DFT results

MgSc6C2O6 (Fm-3m)
functional: HSE
theoretical least direct gap: 0.64 eV

Co2V2O7 (P21/c)
functional: r²SCAN+U
net moment: 0.00 μB/atom

PbPdTe2F2 (R-3m)
functional: r²SCAN
energy of formation: -1.35 eV/atom

PbCe8Cu2O20 (I4_1/a)
functional: r²SCAN
theoretical band gap: 0.91 eV

2H-tantalum diselenide
functional: vdW-DF-cx
net moment: 0.00 μB/atom

Ru2NbO6 (C2/m)
functional: r²SCAN
volume: 11.0 Å³/atom

AgInSiSe4 (I-4)
functional: HSE
theoretical band gap: 2.28 eV

CsY5Ni4Bi4Te2 (P-3m1)
functional: r²SCAN+rVV10
net moment: 0.00 μB/atom

L12 Pd3Au (Pm-3m)
functional: r²SCAN
bulk modulus: 174 GPa

Na5La5V6O26 (Pm)
functional: r²SCAN+U
largest atomic moment: 0.88 μB
magnetisation: 0.00 T
lead of parallel spins over the best other order: -28 meV per magnetic atom

NiAuZn (P4mm)
functional: r²SCAN+rVV10
volume: 13.5 Å³/atom

Fe7O9F3 (R3)
functional: r²SCAN+U
shear modulus: 57 GPa
Young's modulus: 152 GPa

PdIn2O4 (P2_1/c)
functional: r²SCAN+rVV10
density: 7.71 g/cm³
energy above competing phases: 69 meV/atom

inverse Heusler Mn2CoSi
functional: r²SCAN
mean energy of a set of vacancies: 0.47 eV

Ba2HfTe4(201) (Pbam)
functional: r²SCAN+rVV10
surface energy: 0.37 J/m2

Er3As5O12 (P1)
functional: r²SCAN
remark: 4f moments left out
net moment: 0.00 μB/atom

Mn15O16 (Immm)
functional: r²SCAN+U
remark: the magnetic order is undecided
net moment: 0.16 μB/atom

Hf3Hg2N2 (R-3m), compare: mixture
functional: RPBE
volume in RPBE: 16.54 Å³ per atom
formation energy in RPBE: -0.757 eV per atom

manganese mononitride (P6_3/mmc)
functional: r²SCAN
volume: 9.3 Å³/atom

Rb6Pb6Ti4Si2O21 (P-31m)
functional: r²SCAN
shear modulus: 22 GPa
Young's modulus: 55 GPa

BiSbS3 (P2_13)
functional: r²SCAN+rVV10
energy of formation: -0.29 eV/atom

Ag3BiRu2(SO4)6 (P-1)
functional: HSE
theoretical band gap: 2.52 eV

CoScTe(110) (F-43m)
functional: RPBE
adsorption energy of H by RPBE: -0.90 eV

MgZrNi3ZnSb3 (Cm)
functional: r²SCAN+rVV10
net moment: 0.00 μB/atom

Ca15RuO16 (Im-3m)
functional: r²SCAN
density: 3.71 g/cm³
energy above competing phases: 48 meV/atom
cohesive energy: 5.62 eV/atom

TiVRe10N6 (P3m1)
functional: r²SCAN
net moment: 0.00 μB/atom

Mg2Cu(012) (Fddd)
functional: r²SCAN
work function: 3.77 eV

Zr7ReN8(311) (Fm-3m)
functional: GGA-PBEsol
surface energy: 2.15 J/m2

ordered Mg0.5Zn0.5CN2 (I2_12_12_1)
functional: r²SCAN+rVV10
volume: 13.2 Å³/atom

Sc2Fe3Co(01-15) (R-3m)
functional: r²SCAN
surface energy: 2.16 J/m2

ZrNb7In20 (Amm2)
functional: r²SCAN
energy of formation: -0.17 eV/atom

Cu2PoO4 (I4_1/a)
functional: r²SCAN
largest atomic moment: 0.60 μB
magnetisation: 0.00 T
lead of parallel spins over the best other order: -16 meV per magnetic atom